DFT results

crystal; space group; system; functional; remark; result
Σ3(771)/(113)[1-10] asymmetric tilt GB in diamond cubic Ge; -; -; HSE06; "not checked against measurements; a lower structure may exist"; grain-boundary energy, γGB 0.352 J/m²
bare Mo(110); -; ordered monolayer of the alkyne C8H6 (R-C≡CH → RCC* + ½ H2, R = phenyl); optB88-vdW on rev-vdW-DF2 geometries; this kind of calculation missed its lab check; surface density that minimises the energy per adsorbed molecule (3.58, 4.09 and 4.77 compared) 3.58 molecules/nm²
c-In2O3; -; nitrogen interstitial (N_i), in its lowest form at each charge; HSE06; not checked against measurements; "change in defect formation energy at -1.5% volumetric strain under hydrostatic deformation, charge state +3, Fermi level at the VBM 282 meV; change in defect formation energy at +1.5% volumetric strain under hydrostatic deformation, charge state +3, Fermi level at the VBM -282 meV; strain-induced change in formation energy of the defect in charge state +3 with the Fermi level at the valence band maximum, most favourable orientation, (001) biaxial strain of -2% 376 meV; strain-induced change in formation energy of the defect in charge state +3 with the Fermi level at the valence band maximum, most favourable orientation, (001) biaxial strain of +2% -423 meV; E_form(ε = -1%) − E_form(ε = 0), uniaxial σ ∥ [110], q = +3, EF = EV, lowest-energy orientation 49 meV; E_form(ε = +1%) − E_form(ε = 0), uniaxial σ ∥ [110], q = +3, EF = EV, lowest-energy orientation -73 meV"
bare Cu(110); -; (dimethylamino)trimethylsilane adsorbed, 1.08 nm² cell; transition-state theory on optB88-vdW//r2SCAN+rVV10; not checked against measurements; "Arrhenius activation energy Ea,des for desorption of the intact molecule, T = 250 °C 0.97 eV; lg(k_des/s⁻¹), molecular desorption, T = 150 °C 6.5; lg(k_des/s⁻¹), molecular desorption, T = 250 °C 8.8; lg(k_des/s⁻¹), molecular desorption, T = 350 °C 10.2; lg(k_des/s⁻¹), molecular desorption, T = 450 °C 11.3"
stepped (0001) surface of 4H-SiC (bilayer step height), all other surface sites capped by H; -; "reaction SiH4(g) → SiH3* + H* (dissociative adsorption; SiH3 goes to the C atom and H to the Si atom) at an atom of a step's edge and the lower terrace's nearest (bare C and bare Si), 2.62 nm² cell"; r2SCAN+rVV10; not checked against measurements; "reactant adsorption energy (negative if bound) -0.21 eV; product energy referenced to the separated reactants -3.27 eV"
diffusion of the Rh vacancy along the Σ5 (310)[001] symmetric tilt grain boundary in CsCl-type RhAl; -; -; PBEsol; not checked against measurements; ΔE_seg (reference: same defect in bulk RhAl, negative = segregation favored) -0.26 eV
otherwise hydrogen-covered silicon (111) surface; -; reaction Si2H6(g) → SiH3* + SiH3* (dissociative adsorption) at two neighbouring top atoms (bare Si and bare Si), 1.15 nm² cell; RPBE//r2SCAN+rVV10; not checked against measurements; "reactant adsorption energy (negative if bound) 0.27 eV; product energy referenced to the separated reactants -2.05 eV"
half-Heusler MgPdSb; -; r2SCAN structure; r2SCAN + Boltzmann transport with a constant mean free path; this method missed its lab check; low-field ordinary Hall constant at 295 K (positive if hole-like) 2.37 ×10⁻¹⁰ m³/C
amorphous InGaZnO4 of low density (5.53 g/cm³); -; "In atom (bonded to 5 O and 1 H; to 5 O without the defect; 2.15 Å from the defect) at an O vacancy holding one H (charge -1; as H on metal; the missing O was bonded to 1 In, 1 Ga and 1 Zn; nearest metals Zn at 1.8 Å, In at 2.4 Å, Ga at 2.8 Å, In at 2.9 Å and Zn at 3.0 Å)"; r²SCAN; "not checked against measurements; a learned potential made the glass; metals trap two of the electrons, and in HSE06 such forms are almost never as stable as charge +1; includes a lasting rearrangement of the glass; without the cell's charged background, about 0.2 eV higher per unit of positive charge; with the core hole its sign may differ"; "initial-state In 1s core-level binding energy shift relative to the In average in the defect-free film 0.21 eV; initial-state In 1s core-level binding energy shift relative to the same atom in the defect-free structure 0.15 eV"
second transition state for hydrolysis of the Si–N bond in the SiBN cluster model Si(NH2)3-NHBH2 in water; -; "3 further explicit waters, in pure water, associative path; at this point: Si-O forms and H transfer"; ωB97M-V/SMD//B3LYP-D4; -; "WBI of the Si–N bond to the leaving group 0.64; central Si atomic charge (IAO) 1.75 e; net atomic charge of the leaving N from IAO population analysis -0.91 e; Wiberg bond index of the forming Si–O bond 0.13"
Ti(CH3)Cl3* dissociation to TiCl3* and CH3* on the silicon-terminated (021) surface of C49-phase TiSi2 (a < c < b setting); -; -; harmonic transition-state theory on r2SCAN+rVV10//rev-vdW-DF2; "the same calculation in rev-vdW-DF2 missed its lab check on barriers; DFT didn't follow the whole path"; "lg(k_fwd/s⁻¹) at 200 °C 7.3; lg(k_fwd/s⁻¹) at 300 °C 8.1; lg(k_fwd/s⁻¹) at 400 °C 8.6; reactive sticking coefficient at 300 °C (log10) -4.4"
α-Al2O3; R-3c; As on O's site, charge +5, As relaxed off the site, like an interstitial beside a vacancy, no free-carrier scattering, 1e20 defects/cm³, averaged over directions; HSE06 (partly with r2SCAN force constants) + T-matrix and Boltzmann transport; "the same calculation in r2SCAN missed its lab check on dopants that give free carriers; the defect's scattering is probably a little low; rough, as an atom is too loosely held to be harmonic"; "κL (300 K, boundary MFP 20 nm) 8.75 W/mK; κL (300 K, boundary MFP 100 nm) 12.4 W/mK; κL (300 K, boundary MFP 1000 nm) 16.3 W/mK"
monoclinic Ga2O3; -; rhodium atom occupying a gallium lattice site (Rh_Ga), on the 4i site with 6 O neighbours at a mean 2.00 Å; HSE06; "less sure for a partly filled d or f shell; the host's gap may be too narrow"; "(+1/0) charge transition level above the VBM 1.53 eV; (+1/0) charge transition level below the CBM 2.69 eV"
adsorbed AlH2(Me-amd) on iridium (111); -; Me-amd: N,N'-dimethylacetamidinate; rev-vdW-DF2; a bond is so stretched that an adsorbate may be little more than its pieces; "ZPE change on adsorption 0.05 eV; q_ads (Bader) 1.15 e; adsorption-induced work function shift Δφ for a surface area of 1.03 nm² per adsorbate -1.90 eV; largest harmonic frequency of the adsorbed species 3058 cm⁻¹"
3C-GaP; -; carbon atom occupying a gallium lattice site (C_Ga), charge +1; r²SCAN; -; "shortest C–P distance around C (×4) 1.99 Å; force constant k of the C–P stretch (4 nearest P atoms) 4.0 eV/Å²"
monoclinic HfO2; P21/c; As on O's site, charge +1, on the O site with 3 Hf at 2.04 to 2.14 Å, atom: Hf with 6 O at 2.08 to 2.23 Å and 1 As at 2.50 Å, 2.4 Å from the defect; r2SCAN ΔSCF; "such values missed their lab check, which had only other elements; the frozen core may make Hf's shifts 10 to 20% too large"; initial-state contribution to the Hf 4f core-level shift relative to the perfect crystal -0.02 eV
one F atom replacing one O atom in amorphous In-Ga-Zn oxide (In:Ga:Zn atomic ratio 3:1:1); -; at an O site originally bonded to Zn at 2.00 Å, Zn at 2.06 Å, In at 2.12 Å, In at 2.21 Å; HSE06; "a learned potential made the glass; not checked against measurements; one site in one model"; "reaction energy for filling the oxygen vacancy with ½F2 (charge state 0 → +1, Fermi level at the CBM, negative if favorable) -4.93 eV; reaction energy for filling the oxygen vacancy with ½F2 (charge state +2 → +1, Fermi level at the CBM, negative if favorable) -4.51 eV"
Ta2N; P-31m, trigonal; ruthenium atom occupying a nitrogen lattice site (Ru_N), the lowest of the inequivalent sites; RPBE on r2SCAN geometries; not checked against measurements; dissolution energy of Ru with bulk Ru and N2 as reference states 6.49 eV
amorphous SiO2 with 4.1 OH per nm²; -; reaction OH* + HexSH → C6H13S* + H2O (HexSH = hexanethiol), 1.45 nm² cell, gas at 10 Pa; transition-state theory on HSE06-D3(BJ)//r2SCAN+rVV10; "r2SCAN+rVV10 missed its lab check on sticking probabilities; one patch of a glass that a learned potential made; the slab has a lower form"; "Arrhenius activation energy of the surface reaction starting from the adsorbed state at 250 °C 1.58 eV; log10(k/s⁻¹) from the adsorbed state at 250 °C -2.9; common logarithm of the rate coefficient for the reverse process (per second) at 250 °C 5.2; log10 γ (γ = reaction probability per collision) at 250 °C -10.7"
*CH3CH2CHC → *CH3CHCHC + *H on the Al/Sc-terminated Al3Sc(111) facet; -; -; harmonic transition-state theory on rev-vdW-DF2; this method missed its lab check on barriers; "lg(k_fwd/s⁻¹) at 200 °C 7.3; lg(k_fwd/s⁻¹) at 300 °C 8.2; lg(k_fwd/s⁻¹) at 400 °C 8.8; log10 of the reverse rate constant in s⁻¹ at 300 °C, per site at unit coverages 9.0"
clean (0001) facet of Ru; -; "reaction Ru(C6H6)(chd) → Ru(chd)* + C6H6* (Ru(C6H6)(chd) = (benzene)(1,3-cyclohexadiene)ruthenium) at a full inhibitor layer of acetic acid (bound by AcOH → C2H3O2* + ½ H2; 7.6 per nm²), less one molecule per cell,, 1.57 nm² cell, gas at 10 Pa"; transition-state theory on r2SCAN+rVV10; "not checked against measurements; a structure isn't fully relaxed; a surface atom is drawn up, over an unknown barrier; from a constrained structure, not a true saddle; its electronic state is in doubt; with estimated vibrations"; "log10 of the pre-exponential factor for the reaction from the adsorbed state in s⁻¹ at 250 °C 11.9; log10(k/s⁻¹) from the adsorbed state at 250 °C -54.3"
Mg and Nb co-doped wurtzite GaN (8.33% and 4.17% of cation sites, respectively); -; stress-free, one quasi-random Ga42Mg4Nb2N48 cell, single domain; r²SCAN; the same calculation in r2SCAN+rVV10 missed its lab check; "piezoelectric strain constant d33 3.4 pm/V; piezoelectric strain constant d31 -1.6 pm/V; piezoelectric strain constant d15 -2.9 pm/V; film piezoelectric modulus d33,f under substrate clamping, along c 2.49 pm/V"
Al; Fm-3m, cubic; unsupported 1.79-nm-thick nanosheet with (100) faces, made, 9 atomic layers; r²SCAN; not checked against measurements; "formation energy per atom relative to the parent bulk crystal at 0 K 0.121 eV/atom; effective surface energy γ_eff at 0 K (excess energy per nominal area) 1.10 J/m²"
amorphous silicon oxycarbide with 9% C and no H (modelled as Si42C10O64); -; reaction Si-O + HF → Si-F + H-O of one molecule with one Si-O bond, at one 1.63 Å bond picked as typical, with the attacked Si bonded to 4 O, and the leaving O to 2 Si at an angle of 134° to the bond, with the molecule beside it, before it reacts; r2SCAN+rVV10; the glass is a bond-switching model; "Si(attacked)–O(leaving) distance 1.64 Å; interatomic distance from the attacked Si center to the F of the reacting molecule 2.89 Å; distance between the F of the molecule and the transferred H 0.96 Å; r(leaving O···transferred H) 2.16 Å"